Simulation summary

Within hybrid DFT (HSE06), a germanium-on-nitrogen substitution (GeN) in aluminum nitride (AlN) (in its lowest form at each charge) (remark: not checked against measurements) is found to have a ΔEf (q = -1, EF = E_VBM) at a hydrostatic volume change ΔV/V0 = -1.5% of 400 meV, a ΔEf (q = -1, EF = E_VBM) at a hydrostatic volume change ΔV/V0 = +1.5% of -395 meV, a ΔE_form (-2% biaxial strain, (001) plane, q = -1, EF at VBM) of 983 meV, a ΔE_form (+2% biaxial strain, (001) plane, q = -1, EF at VBM) of -1016 meV, a formation energy at -1% strain under [100] uniaxial stress relative to the unstrained crystal, charge state -1, energetically most favourable orientation, Fermi level at the valence band maximum of 178 meV and a formation energy at +1% strain under [100] uniaxial stress relative to the unstrained crystal, charge state -1, energetically most favourable orientation, Fermi level at the valence band maximum of -186 meV.
Within hybrid DFT (HSE06), a lanthanum-on-hafnium substitution (LaHf) in monoclinic hafnium oxide (in its lowest form at each charge) (remark: the supercell may bias an open shell's anisotropy; not checked against measurements) is found to have a hydrostatic strain-induced shift in formation energy for charge state q = 0 at ΔV/V = -1.5% of 256 meV, a hydrostatic strain-induced shift in formation energy for charge state q = 0 at ΔV/V = +1.5% of -288 meV, a change in defect formation energy at -2% biaxial strain in the (001) plane for charge state 0 of 456 meV, a change in defect formation energy at +2% biaxial strain in the (001) plane for charge state 0 of -460 meV, a ΔE^f (q = 0, σ ∥ [100], ε = -1%) of 43 meV and a ΔE^f (q = 0, σ ∥ [100], ε = +1%) of -55 meV.
Within hybrid DFT (HSE06), a nitrogen interstitial defect (N_i) in monoclinic zirconia (in its lowest form at each charge) (remark: not checked against measurements) is found to have a ΔEf (q = -1, EF = E_VBM) at a hydrostatic volume change ΔV/V0 = -1.5% of 109 meV, a ΔEf (q = -1, EF = E_VBM) at a hydrostatic volume change ΔV/V0 = +1.5% of -76 meV, a ΔE_form (-2% biaxial strain, (001) plane, q = -1, EF at VBM) of 234 meV, a ΔE_form (+2% biaxial strain, (001) plane, q = -1, EF at VBM) of -178 meV, a ΔEf (q = -1, EF = E_VBM) at -1% strain under uniaxial stress along [100] of 55 meV and a ΔEf (q = -1, EF = E_VBM) at +1% strain under uniaxial stress along [100] of -48 meV.
A boron–arsenic divacancy (VB–VAs) in cubic boron arsenide (F-43m) (in its lowest form at each charge) was studied in hybrid DFT (HSE06) (remark: not checked against measurements), where its hydrostatic strain-induced shift in formation energy for charge state q = 0 at ΔV/V = -1.5% equals -86 meV, its hydrostatic strain-induced shift in formation energy for charge state q = 0 at ΔV/V = +1.5% equals 61 meV, its ΔEf at -2% biaxial strain in the (001) plane, lowest-energy defect orientation, q = 0 equals -280 meV, its ΔEf at +2% biaxial strain in the (001) plane, lowest-energy defect orientation, q = 0 equals 29 meV, its formation enthalpy change of the defect in charge state 0 with uniaxial loading along [110] to -1% strain, preferred orientation equals -91 meV and its formation enthalpy change of the defect in charge state 0 with uniaxial loading along [110] to +1% strain, preferred orientation equals -6 meV.
Within hybrid DFT (HSE06), the hydrogen–magnesium complex (H_i–Mg_Al) in θ-alumina (C2/m) (in its lowest form at each charge) (remark: the supercell may bias an open shell's anisotropy; not checked against measurements) is found to have a ΔEf (q = +1, EF = E_VBM) at a hydrostatic volume change ΔV/V0 = -1.5% of 151 meV, a ΔEf (q = +1, EF = E_VBM) at a hydrostatic volume change ΔV/V0 = +1.5% of -152 meV, a ΔE_form (-2% biaxial strain, (001) plane, q = +1, EF at VBM) of 373 meV, a ΔE_form (+2% biaxial strain, (001) plane, q = +1, EF at VBM) of -354 meV, a ΔEf (q = +1, EF = E_VBM) at -1% strain under uniaxial stress along [100] of 65 meV and a ΔEf (q = +1, EF = E_VBM) at +1% strain under uniaxial stress along [100] of -63 meV.
Within hybrid DFT (HSE06), a substitutional arsenic atom (AsSi) in silicon (Si) (in its lowest form at each charge) is found to have a ΔEf (q = +1, EF = E_VBM) at a hydrostatic volume change ΔV/V0 = -1.5% of 22 meV, a ΔEf (q = +1, EF = E_VBM) at a hydrostatic volume change ΔV/V0 = +1.5% of -21 meV, a ΔE_form (-2% biaxial strain, (001) plane, q = +1, EF at VBM) of 130 meV, a ΔE_form (+2% biaxial strain, (001) plane, q = +1, EF at VBM) of 131 meV, a ΔEf (q = +1, EF = E_VBM) at -1% strain under uniaxial stress along [110] of 82 meV and a ΔEf (q = +1, EF = E_VBM) at +1% strain under uniaxial stress along [110] of 31 meV.
Within hybrid DFT (HSE06), Si on In's site next to interstitial O in bixbyite In2O3 (Ia-3) (in its lowest form at each charge) (remark: the supercell may bias an open shell's anisotropy; not checked against measurements) is found to have a ΔEf (q = +2, EF = E_VBM) at a hydrostatic volume change ΔV/V0 = -1.5% of -43 meV, a ΔEf (q = +2, EF = E_VBM) at a hydrostatic volume change ΔV/V0 = +1.5% of 29 meV, a change in defect formation energy at -2% biaxial strain in the (001) plane, most favorable orientation, charge state +2, Fermi level at the VBM of -63 meV, a change in defect formation energy at +2% biaxial strain in the (001) plane, most favorable orientation, charge state +2, Fermi level at the VBM of 16 meV, a formation energy at -1% strain under [110] uniaxial stress relative to the unstrained crystal, charge state +2, energetically most favourable orientation, Fermi level at the valence band maximum of -88 meV and a formation energy at +1% strain under [110] uniaxial stress relative to the unstrained crystal, charge state +2, energetically most favourable orientation, Fermi level at the valence band maximum of -82 meV.
A technetium-on-silicon substitution (TcSi) in alpha-quartz silica (in its lowest form at each charge) was studied in hybrid DFT (HSE06) (remark: the supercell may bias an open shell's anisotropy; not checked against measurements), where its ΔEf (q = -1, EF = E_VBM) at a hydrostatic volume change ΔV/V0 = -1.5% equals 100 meV, its ΔEf (q = -1, EF = E_VBM) at a hydrostatic volume change ΔV/V0 = +1.5% equals -99 meV, its ΔE_form (-2% biaxial strain, (001) plane, q = -1, EF at VBM) equals 215 meV, its ΔE_form (+2% biaxial strain, (001) plane, q = -1, EF at VBM) equals -207 meV, its formation energy at -1% strain under [100] uniaxial stress relative to the unstrained crystal, charge state -1, energetically most favourable orientation, Fermi level at the valence band maximum equals 15 meV and its formation energy at +1% strain under [100] uniaxial stress relative to the unstrained crystal, charge state -1, energetically most favourable orientation, Fermi level at the valence band maximum equals -86 meV.
A boron-on-silicon substitution (BSi) in hafnon (hafnium silicate) (in its lowest form at each charge) was studied in hybrid DFT (HSE06) (remark: the supercell may bias an open shell's anisotropy; not checked against measurements), where its hydrostatic strain-induced shift in formation energy for charge state q = 0 at ΔV/V = -1.5% equals -127 meV, its hydrostatic strain-induced shift in formation energy for charge state q = 0 at ΔV/V = +1.5% equals 117 meV, its change in defect formation energy at -2% biaxial strain in the (001) plane for charge state 0 equals -131 meV, its change in defect formation energy at +2% biaxial strain in the (001) plane for charge state 0 equals 53 meV, its formation enthalpy change of the defect in charge state 0 with uniaxial loading along [100] to -1% strain, preferred orientation equals -59 meV and its formation enthalpy change of the defect in charge state 0 with uniaxial loading along [100] to +1% strain, preferred orientation equals -16 meV.
Within hybrid DFT (HSE06), the zinc–tungsten complex (ZnGa–WIn) in IGZO (InGaZnO4) (P2/m) (with its cations ordered, in its lowest form at each charge) (remark: not checked against measurements) is found to have a ΔEf (q = +2, EF = E_VBM) at a hydrostatic volume change ΔV/V0 = -1.5% of 151 meV, a ΔEf (q = +2, EF = E_VBM) at a hydrostatic volume change ΔV/V0 = +1.5% of -165 meV, a ΔE_form (-2% biaxial strain, (001) plane, q = +2, EF at VBM) of -371 meV, a ΔE_form (+2% biaxial strain, (001) plane, q = +2, EF at VBM) of 264 meV, a ΔEf (q = +2, EF = E_VBM) at -1% strain under uniaxial stress along [100] of -8 meV and a ΔEf (q = +2, EF = E_VBM) at +1% strain under uniaxial stress along [100] of -7 meV.
The oxygen–germanium complex (OC–GeC) in cubic diamond (carbon) (in its lowest form at each charge) was studied in hybrid DFT (HSE06), where its ΔEf (q = -1, EF = E_VBM) at a hydrostatic volume change ΔV/V0 = -1.5% equals 618 meV, its ΔEf (q = -1, EF = E_VBM) at a hydrostatic volume change ΔV/V0 = +1.5% equals -607 meV, its change in defect formation energy at -2% biaxial strain in the (001) plane, most favorable orientation, charge state -1, Fermi level at the VBM equals 1007 meV, its change in defect formation energy at +2% biaxial strain in the (001) plane, most favorable orientation, charge state -1, Fermi level at the VBM equals -1837 meV, its formation energy at -1% strain under [110] uniaxial stress relative to the unstrained crystal, charge state -1, energetically most favourable orientation, Fermi level at the valence band maximum equals 3 meV and its formation energy at +1% strain under [110] uniaxial stress relative to the unstrained crystal, charge state -1, energetically most favourable orientation, Fermi level at the valence band maximum equals -647 meV.
Within DFT (PBEsol), Nb on Al's site in theta-CuAl2 (I4/mcm) (remark: not checked against measurements) is found to have a ΔE^f (hydrostatic, ΔV/V0 = -1.5%) of 3 meV, a ΔE^f (hydrostatic, ΔV/V0 = +1.5%) of 0 meV, a formation energy relative to the unstrained crystal at -2% biaxial strain in the (001) plane of -42 meV, a formation energy relative to the unstrained crystal at +2% biaxial strain in the (001) plane of -17 meV, a ΔE^f (σ ∥ [100], ε = -1%) of -11 meV and a ΔE^f (σ ∥ [100], ε = +1%) of -1 meV.
Within hybrid DFT (HSE06), the vacancy–fluorine complex (VO–FO) in rutile germanium dioxide (in its lowest form at each charge) (remark: the supercell may bias an open shell's anisotropy; not checked against measurements) is found to have a hydrostatic strain-induced shift in formation energy for charge state q = 0 at ΔV/V = -1.5% of 216 meV, a hydrostatic strain-induced shift in formation energy for charge state q = 0 at ΔV/V = +1.5% of -232 meV, a change in defect formation energy at -2% biaxial strain in the (001) plane for charge state 0 of 502 meV, a change in defect formation energy at +2% biaxial strain in the (001) plane for charge state 0 of -590 meV, a formation enthalpy change of the defect in charge state 0 with uniaxial loading along [100] to -1% strain, preferred orientation of 72 meV and a formation enthalpy change of the defect in charge state 0 with uniaxial loading along [100] to +1% strain, preferred orientation of -82 meV.
A tantalum-on-gallium substitution (TaGa) in gallium nitride (GaN) (in its lowest form at each charge) was studied in hybrid DFT (HSE06) (remark: not checked against measurements), where its ΔEf (q = +1, EF = E_VBM) at a hydrostatic volume change ΔV/V0 = -1.5% equals 113 meV, its ΔEf (q = +1, EF = E_VBM) at a hydrostatic volume change ΔV/V0 = +1.5% equals -108 meV, its ΔE_form (-2% biaxial strain, (001) plane, q = +1, EF at VBM) equals 373 meV, its ΔE_form (+2% biaxial strain, (001) plane, q = +1, EF at VBM) equals -234 meV, its formation energy at -1% strain under [100] uniaxial stress relative to the unstrained crystal, charge state +1, energetically most favourable orientation, Fermi level at the valence band maximum equals 83 meV and its formation energy at +1% strain under [100] uniaxial stress relative to the unstrained crystal, charge state +1, energetically most favourable orientation, Fermi level at the valence band maximum equals -48 meV.
Within hybrid DFT (HSE06), Ge on Si's site next to interstitial H in beta-Si3N4 (P63/m) (in its lowest form at each charge) (remark: not checked against measurements) is found to have a ΔEf (q = -1, EF = E_VBM) at a hydrostatic volume change ΔV/V0 = -1.5% of 134 meV, a ΔEf (q = -1, EF = E_VBM) at a hydrostatic volume change ΔV/V0 = +1.5% of -147 meV, a ΔE_form (-2% biaxial strain, (001) plane, q = -1, EF at VBM) of 422 meV, a ΔE_form (+2% biaxial strain, (001) plane, q = -1, EF at VBM) of -522 meV, a formation energy at -1% strain under [100] uniaxial stress relative to the unstrained crystal, charge state -1, energetically most favourable orientation, Fermi level at the valence band maximum of -12 meV and a formation energy at +1% strain under [100] uniaxial stress relative to the unstrained crystal, charge state -1, energetically most favourable orientation, Fermi level at the valence band maximum of -150 meV.
O on P's site next to interstitial H in zinc-blende GaP (F-43m) (in its lowest form at each charge) was studied in hybrid DFT (HSE06) (remark: not checked against measurements), where its hydrostatic strain-induced shift in formation energy for charge state q = 0 at ΔV/V = -1.5% equals -65 meV, its hydrostatic strain-induced shift in formation energy for charge state q = 0 at ΔV/V = +1.5% equals 60 meV, its formation enthalpy change of the defect in charge state 0 with uniaxial loading along [110] to -1% strain, preferred orientation equals -92 meV and its formation enthalpy change of the defect in charge state 0 with uniaxial loading along [110] to +1% strain, preferred orientation equals -51 meV.
As on In's site in zinc-blende InP (F-43m) (in its lowest form at each charge) was studied in hybrid DFT (HSE06), where its hydrostatic strain-induced shift in formation energy for charge state q = 0 at ΔV/V = -1.5% equals 3 meV, its hydrostatic strain-induced shift in formation energy for charge state q = 0 at ΔV/V = +1.5% equals -4 meV, its change in defect formation energy at -2% biaxial strain in the (001) plane for charge state 0 equals -15 meV, its change in defect formation energy at +2% biaxial strain in the (001) plane for charge state 0 equals -19 meV, its ΔE^f (q = 0, σ ∥ [110], ε = -1%) equals -8 meV and its ΔE^f (q = 0, σ ∥ [110], ε = +1%) equals -12 meV.
Within hybrid DFT (HSE06), an yttrium-on-lanthanum substitution (YLa) in hexagonal lanthanum oxide (P-3m1) (in its lowest form at each charge) (remark: the supercell may bias an open shell's anisotropy; not checked against measurements) is found to have a ΔEf (q = -1, EF = E_VBM) at a hydrostatic volume change ΔV/V0 = -1.5% of -43 meV, a ΔEf (q = -1, EF = E_VBM) at a hydrostatic volume change ΔV/V0 = +1.5% of 30 meV, a ΔE_form (-2% biaxial strain, (001) plane, q = -1, EF at VBM) of -67 meV, a ΔE_form (+2% biaxial strain, (001) plane, q = -1, EF at VBM) of -85 meV, a formation energy at -1% strain under [100] uniaxial stress relative to the unstrained crystal, charge state -1, energetically most favourable orientation, Fermi level at the valence band maximum of -48 meV and a formation energy at +1% strain under [100] uniaxial stress relative to the unstrained crystal, charge state -1, energetically most favourable orientation, Fermi level at the valence band maximum of -32 meV.
A phosphorus-on-silicon substitution (PSi) in 4H-silicon carbide (in its lowest form at each charge) was studied in hybrid DFT (HSE06) (remark: not checked against measurements), where its ΔEf (q = +1, EF = E_VBM) at a hydrostatic volume change ΔV/V0 = -1.5% equals -58 meV, its ΔEf (q = +1, EF = E_VBM) at a hydrostatic volume change ΔV/V0 = +1.5% equals 57 meV, its ΔE_form (-2% biaxial strain, (001) plane, q = +1, EF at VBM) equals -59 meV, its ΔE_form (+2% biaxial strain, (001) plane, q = +1, EF at VBM) equals 222 meV, its ΔEf (q = +1, EF = E_VBM) at -1% strain under uniaxial stress along [100] equals 41 meV and its ΔEf (q = +1, EF = E_VBM) at +1% strain under uniaxial stress along [100] equals 63 meV.
Within hybrid DFT (HSE06), a copper-on-gallium substitution (CuGa) in gallium arsenide (GaAs) (in its lowest form at each charge) is found to have a hydrostatic strain-induced shift in formation energy for charge state q = 0 at ΔV/V = -1.5% of -32 meV, a hydrostatic strain-induced shift in formation energy for charge state q = 0 at ΔV/V = +1.5% of 29 meV, a ΔEf at -2% biaxial strain in the (001) plane, lowest-energy defect orientation, q = 0 of -198 meV, a formation enthalpy change of the defect in charge state 0 with uniaxial loading along [110] to -1% strain, preferred orientation of -41 meV and a formation enthalpy change of the defect in charge state 0 with uniaxial loading along [110] to +1% strain, preferred orientation of -36 meV.
A tellurium-on-oxygen substitution (TeO) in β-gallium oxide (C2/m) (in its lowest form at each charge) was studied in hybrid DFT (HSE06) (remark: not checked against measurements), where its hydrostatic strain-induced shift in formation energy for charge state q = 0 at ΔV/V = -1.5% equals 403 meV, its hydrostatic strain-induced shift in formation energy for charge state q = 0 at ΔV/V = +1.5% equals -393 meV, its change in defect formation energy at -2% biaxial strain in the (001) plane for charge state 0 equals 551 meV, its change in defect formation energy at +2% biaxial strain in the (001) plane for charge state 0 equals -542 meV, its ΔE^f (q = 0, σ ∥ [100], ε = -1%) equals 54 meV and its ΔE^f (q = 0, σ ∥ [100], ε = +1%) equals -56 meV.
The vacancy–oxygen complex (VB–ON) in c-boron nitride (in its lowest form at each charge) was studied in hybrid DFT (HSE06) (remark: not checked against measurements), where its ΔEf (q = -2, EF = E_VBM) at a hydrostatic volume change ΔV/V0 = -1.5% equals 73 meV, its ΔEf (q = -2, EF = E_VBM) at a hydrostatic volume change ΔV/V0 = +1.5% equals -85 meV, its change in defect formation energy at -2% biaxial strain in the (001) plane, most favorable orientation, charge state -2, Fermi level at the VBM equals -110 meV, its change in defect formation energy at +2% biaxial strain in the (001) plane, most favorable orientation, charge state -2, Fermi level at the VBM equals -584 meV, its formation energy at -1% strain under [110] uniaxial stress relative to the unstrained crystal, charge state -2, energetically most favourable orientation, Fermi level at the valence band maximum equals -78 meV and its formation energy at +1% strain under [110] uniaxial stress relative to the unstrained crystal, charge state -2, energetically most favourable orientation, Fermi level at the valence band maximum equals -148 meV.
A substitutional palladium atom (PdIr) in iridium (Ir) was studied in DFT (PBEsol) (remark: this method missed its lab check), where its ΔE^f (hydrostatic, ΔV/V0 = -1.5%) equals 11 meV, its ΔE^f (hydrostatic, ΔV/V0 = +1.5%) equals -15 meV, its formation energy relative to the unstrained crystal at -2% biaxial strain in the (111) plane equals 0 meV, its formation energy relative to the unstrained crystal at +2% biaxial strain in the (111) plane equals -50 meV, its ΔE^f (σ ∥ [100], ε = -1%) equals 1 meV and its ΔE^f (σ ∥ [100], ε = +1%) equals -6 meV.
A beryllium monovacancy (VBe) in wurtzite beryllium oxide (in its lowest form at each charge) was studied in hybrid DFT (HSE06) (remark: not checked against measurements), where its ΔEf (q = -1, EF = E_VBM) at a hydrostatic volume change ΔV/V0 = -1.5% equals 71 meV, its ΔEf (q = -1, EF = E_VBM) at a hydrostatic volume change ΔV/V0 = +1.5% equals -79 meV, its ΔE_form (-2% biaxial strain, (001) plane, q = -1, EF at VBM) equals 238 meV, its ΔE_form (+2% biaxial strain, (001) plane, q = -1, EF at VBM) equals -402 meV, its formation energy at -1% strain under [100] uniaxial stress relative to the unstrained crystal, charge state -1, energetically most favourable orientation, Fermi level at the valence band maximum equals 53 meV and its formation energy at +1% strain under [100] uniaxial stress relative to the unstrained crystal, charge state -1, energetically most favourable orientation, Fermi level at the valence band maximum equals -75 meV.